First-principles data

crystal & symmetry & method & remark & mixing enthalpy with respect to Amm2 CaLaGaSi and Amm2 CaLaAlSi [meV/atom] \\
\hline
Ca3La3AlGa2Si3 & C2 & WC & doubtful: it includes the strain energy of another functional's geometry & 0.924 \\